Calculated properties

SrCa2Cd (P4mm)
functional: PBEsol
density of electronic states g(E) within roughly 0.2 eV on either side of the Fermi level: 0.988 states/eV per atom
arithmetic mean of the Voigt and Reuss shear moduli: 11.77 GPa
E_Hill: 29.83 GPa
c11: 36.30 GPa
c12: 12.45 GPa
c13: 17.57 GPa

ZrTiPt2Si2 (P-4m2), -2.4% biaxial strain in the (100) plane
functional: HSE06
calculated direct band gap: 1.642 eV